DFT results

[GGA-PBE] Pb2HfTiSe6 [#25]: formation energy = -0.77 eV per atom
[GGA-PBEsol] W4CoCu [#166]: formation energy = 0.92 eV per atom
[GGA-PBE] Zr2Sn3Al3 [P-4m2]: formation energy = -0.19 eV per atom
[revPBE] tausonite (SrTiO3), Pmmm initial structure (remark: doubtful: it includes the strain energy of another functional's geometry): formation energy = -2.93 eV per atom [lab value: formation enthalpy -398.9 kcal/mol]